Calculated properties

[r2SCAN+U] CeBiO2Cl2 (P4mm): Ce 5d PDOS per atom integrated over occupied states = 1.2, occupied Ce 5d band centre relative to the VBM = -4.64 eV, Ce 4f PDOS per atom integrated over occupied states = 1.2, occupied Ce 4f band centre relative to the VBM = -0.36 eV, Bi 6s PDOS per atom integrated over occupied states = 1.8, occupied Bi 6s band centre relative to the VBM = -10.14 eV
[r2SCAN] Mg3HfZr (P63mc, no. 186): Hf 5d PDOS per atom integrated over occupied states = 3.4, hafnium 5d band centre (filled states only, Fermi level at zero) = -1.39 eV, Zr 4d PDOS per atom integrated over occupied states = 3.4, zirconium 4d band centre (filled states only, Fermi level at zero) = -1.31 eV
[r2SCAN] RbLaMo2O8 (P4/nnc, no. 126): Rb 4p PDOS per atom integrated over occupied states = 6.0, occupied Rb 4p band centre relative to the VBM = -8.45 eV, La 5d PDOS per atom integrated over occupied states = 1.0, occupied La 5d band centre relative to the VBM = -2.72 eV, La 4f PDOS per atom integrated over occupied states = 0.2, occupied La 4f band centre relative to the VBM = -1.69 eV
[r2SCAN] AcB2O4Br (P-1, no. 2): O 2p PDOS per atom integrated over occupied states = 4.8, occupied O 2p band centre relative to the VBM = -4.06 eV, Br 4p PDOS per atom integrated over occupied states = 5.3, occupied Br 4p band centre relative to the VBM = -1.26 eV
[r2SCAN] Ba2CaReO6 (P-1, no. 2): Ba 5p PDOS per atom integrated over occupied states = 5.9, occupied Ba 5p band centre relative to the VBM = -13.21 eV, Re 5d PDOS per atom integrated over occupied states = 4.0, occupied Re 5d band centre relative to the VBM = -6.33 eV, O 2p PDOS per atom integrated over occupied states = 5.1, occupied O 2p band centre relative to the VBM = -4.39 eV
[r2SCAN+rVV10] Hg3SiTe2F6 (C2/m, no. 12): Hg 5d PDOS per atom integrated over occupied states = 9.9, occupied Hg 5d band centre relative to the VBM = -5.63 eV, Si 3p PDOS per atom integrated over occupied states = 0.6, occupied Si 3p band centre relative to the VBM = -5.21 eV, Te 5s PDOS per atom integrated over occupied states = 1.9, occupied Te 5s band centre relative to the VBM = -10.42 eV
[r2SCAN+U] KCa2PuO6 (R3): K 3p PDOS per atom integrated over occupied states = 6.0, occupied K 3p band centre relative to the VBM = -11.26 eV, Pu 6d PDOS per atom integrated over occupied states = 1.7, occupied Pu 6d band centre relative to the VBM = -2.92 eV, Pu 5f PDOS per atom integrated over occupied states = 4.7, occupied Pu 5f band centre relative to the VBM = -1.62 eV
[r2SCAN] AuSe2 (P21/m): Au 5d PDOS per atom integrated over occupied states = 9.4, gold 5d band centre (filled states only, Fermi level at zero) = -4.44 eV, Se 4p PDOS per atom integrated over occupied states = 4.3, selenium 4p band centre (filled states only, Fermi level at zero) = -3.78 eV
[r2SCAN] VMo2B4 (Immm, no. 71): V 3d PDOS per atom integrated over occupied states = 3.9, vanadium 3d band centre (filled states only, Fermi level at zero) = -3.14 eV, Mo 4d PDOS per atom integrated over occupied states = 5.2, molybdenum 4d band centre (filled states only, Fermi level at zero) = -3.88 eV, B 2p PDOS per atom integrated over occupied states = 2.5, boron 2p band centre (filled states only, Fermi level at zero) = -5.86 eV
[r2SCAN] Sr3Ag2In3 (Cmcm): Ag 4d PDOS per atom integrated over occupied states = 9.8, silver 4d band centre (filled states only, Fermi level at zero) = -4.94 eV, In 5s PDOS per atom integrated over occupied states = 1.5, indium 5s band centre (filled states only, Fermi level at zero) = -5.39 eV, In 5p PDOS per atom integrated over occupied states = 2.8, indium 5p band centre (filled states only, Fermi level at zero) = -1.57 eV
[r2SCAN] CaLaIr2Ga (Imm2, no. 44): La 5d PDOS per atom integrated over occupied states = 2.3, lanthanum 5d band centre (filled states only, Fermi level at zero) = -2.64 eV, La 4f PDOS per atom integrated over occupied states = 0.2, lanthanum 4f band centre (filled states only, Fermi level at zero) = -1.88 eV, Ir 5d PDOS per atom integrated over occupied states = 8.2, iridium 5d band centre (filled states only, Fermi level at zero) = -2.36 eV
[r2SCAN] SrRuGe3 (I4mm): Ru 4d PDOS per atom integrated over occupied states = 7.6, ruthenium 4d band centre (filled states only, Fermi level at zero) = -2.23 eV, Ge 4s PDOS per atom integrated over occupied states = 1.5, germanium 4s band centre (filled states only, Fermi level at zero) = -8.27 eV, Ge 4p PDOS per atom integrated over occupied states = 2.8, germanium 4p band centre (filled states only, Fermi level at zero) = -2.90 eV
[r2SCAN] PaRuIn (C2/m, no. 12): In 5s PDOS per atom integrated over occupied states = 1.0, indium 5s band centre (filled states only, Fermi level at zero) = -6.17 eV, In 5p PDOS per atom integrated over occupied states = 2.0, indium 5p band centre (filled states only, Fermi level at zero) = -2.69 eV
[r2SCAN] LaPtSnSi (P21/m): Sn 5s PDOS per atom integrated over occupied states = 1.3, tin 5s band centre (filled states only, Fermi level at zero) = -7.78 eV, Sn 5p PDOS per atom integrated over occupied states = 2.7, tin 5p band centre (filled states only, Fermi level at zero) = -2.78 eV, Si 3p PDOS per atom integrated over occupied states = 2.7, silicon 3p band centre (filled states only, Fermi level at zero) = -3.83 eV
[r2SCAN] TlCaBiF6 (P-31c, no. 163): Bi 6p PDOS per atom integrated over occupied states = 1.0, occupied Bi 6p band centre relative to the VBM = -4.20 eV, F 2p PDOS per atom integrated over occupied states = 5.7, occupied F 2p band centre relative to the VBM = -2.93 eV
[r2SCAN+U] CuRh3O6 (Cmmm, no. 65): Cu 3d PDOS per atom integrated over occupied states = 9.3, copper 3d band centre (filled states only, Fermi level at zero) = -3.76 eV, Rh 4d PDOS per atom integrated over occupied states = 7.2, rhodium 4d band centre (filled states only, Fermi level at zero) = -2.90 eV, O 2p PDOS per atom integrated over occupied states = 4.9, oxygen 2p band centre (filled states only, Fermi level at zero) = -4.46 eV
[r2SCAN+rVV10] Rb3PrBi2Se6 (C2/m, no. 12): Se 4p PDOS per atom integrated over occupied states = 4.8, occupied Se 4p band centre relative to the VBM = -1.36 eV
[r2SCAN+rVV10] C6H18F4O2P2Si (P21/c, no. 14): P 3p PDOS per atom integrated over occupied states = 2.0, occupied P 3p band centre relative to the VBM = -5.07 eV, O 2p PDOS per atom integrated over occupied states = 5.0, occupied O 2p band centre relative to the VBM = -2.33 eV, F 2p PDOS per atom integrated over occupied states = 5.7, occupied F 2p band centre relative to the VBM = -2.27 eV
[r2SCAN] ScAsTe (Pnma, no. 62): Sc 3d PDOS per atom integrated over occupied states = 1.8, occupied Sc 3d band centre relative to the VBM = -2.56 eV, As 4s PDOS per atom integrated over occupied states = 1.7, occupied As 4s band centre relative to the VBM = -11.00 eV, As 4p PDOS per atom integrated over occupied states = 3.5, occupied As 4p band centre relative to the VBM = -3.55 eV
[r2SCAN+U] NaCo(CO3)2 (R-3, no. 148): Co 3d PDOS per atom integrated over occupied states = 7.1, occupied Co 3d band centre relative to the VBM = -2.20 eV, C 2p PDOS per atom integrated over occupied states = 1.4, occupied C 2p band centre relative to the VBM = -6.21 eV, O 2p PDOS per atom integrated over occupied states = 4.8, occupied O 2p band centre relative to the VBM = -3.39 eV
[r2SCAN] TaWIr2 (P4/mmm, no. 123): Ta 5d PDOS per atom integrated over occupied states = 4.0, tantalum 5d band centre (filled states only, Fermi level at zero) = -3.03 eV, W 5d PDOS per atom integrated over occupied states = 4.9, tungsten 5d band centre (filled states only, Fermi level at zero) = -2.91 eV, Ir 5d PDOS per atom integrated over occupied states = 7.9, iridium 5d band centre (filled states only, Fermi level at zero) = -3.43 eV
[r2SCAN+rVV10] C8H10N2O7S (P-1, no. 2): C 2p PDOS per atom integrated over occupied states = 2.5, occupied C 2p band centre relative to the VBM = -5.30 eV, H 1s PDOS per atom integrated over occupied states = 0.5, occupied H 1s band centre relative to the VBM = -7.53 eV, O 2p PDOS per atom integrated over occupied states = 4.8, occupied O 2p band centre relative to the VBM = -4.21 eV
[r2SCAN] Ti4GeSi7 (P-1, no. 2): Ti 3d PDOS per atom integrated over occupied states = 3.2, titanium 3d band centre (filled states only, Fermi level at zero) = -2.49 eV, Ge 4s PDOS per atom integrated over occupied states = 1.3, germanium 4s band centre (filled states only, Fermi level at zero) = -9.62 eV, Ge 4p PDOS per atom integrated over occupied states = 2.9, germanium 4p band centre (filled states only, Fermi level at zero) = -4.48 eV
[r2SCAN] Ba4AgAuO6 (Cmcm, no. 63): Ag 4d PDOS per atom integrated over occupied states = 9.7, occupied Ag 4d band centre relative to the VBM = -3.03 eV, Ba 5p PDOS per atom integrated over occupied states = 5.9, occupied Ba 5p band centre relative to the VBM = -11.38 eV, Au 5d PDOS per atom integrated over occupied states = 8.8, occupied Au 5d band centre relative to the VBM = -4.53 eV